DFT results

r2SCAN predicts that AlMg5Pd6 (Immm) has a Pd 4d orbital occupancy per atom of 9.6, an occupied Pd 4d band center relative to the Fermi level of -3.38 eV, an Al 3p orbital occupancy per atom of 2.6 and an occupied Al 3p band center relative to the Fermi level of -3.42 eV.

r2SCAN+U predicts that Ba2CaCuV2F14 (C2/c) has a calculated energy band gap of 1.07 eV.

r2SCAN+rVV10 predicts that Y2Fe (I4/mmm) has an abs. cross section per particle volume (small sphere in water, 400–700 nm) of 22 μm²/μm³ and an abs. cross section per particle volume (small sphere in water, 700–1350 nm) of 5.6 μm²/μm³.

r2SCAN predicts that La2MgPd4Zn3 (P-4m2) has an unscreened plasma energy of the conduction electrons of 4.39 eV, a minimum Drude plasma frequency over polarization directions of 4.31 eV, a lowest plasmon energy of 10.51 eV, a −ε′/ε″ (633 nm) of 0.71, an αs (opaque sample) of 35 % and a visible transmittance T_vis at a film thickness of 10 nm of 36 %.

r2SCAN gives Ni5PdSe8 (F-43m) a Pd atomic magnetic moment μ(Pd) of -0.09 Bohr magnetons.

r2SCAN+rVV10 gives AuBiZn (R-3m) a minimum gold–zinc bond distance d_min of 2.56 Å and a minimum gold–bismuth bond distance d_min of 2.86 Å.

r2SCAN predicts that ScHf2In3 (P4/mmm) has a ⟨V_Bader⟩(Sc) of 13.9 Å^3, a ⟨V_Bader⟩(Hf) of 18.7 Å^3 and a ⟨V_Bader⟩(In) of 26.1 Å^3.

r2SCAN predicts that BCa3N3 (P6_3/m) has a calculated energy band gap of 1.60 eV.

r2SCAN predicts that BaSrCa2Rh (P4/mmm) has an unscreened plasma energy of the conduction electrons of 2.59 eV, a minimum Drude plasma frequency over polarization directions of 2.48 eV, a lowest plasmon energy of 5.37 eV, a −ε′/ε″ (633 nm) of 0.13, an αs (opaque sample) of 48 % and a visible transmittance T_vis at a film thickness of 10 nm of 39 %.

r2SCAN predicts that Ti4WZn3 (P4/mmm) has an elastic tensor component C11 of 184 GPa, an elastic tensor component C12 of 118 GPa, an elastic tensor component C13 of 103 GPa, an elastic tensor component C33 of 168 GPa, an elastic tensor component C44 of 85.2 GPa and an elastic tensor component C66 of 98.0 GPa.

r2SCAN gives CaO6Sr2Ta (P2_1/c) a DOS at the Fermi level (SOC included) of 0.43 per eV per atom.

r2SCAN predicts that SrSc4O6 (Cmcm) has a color coordinate L* of 59, a CIE a* of 23, a yellowness (b*) of 63 and a C* of 67.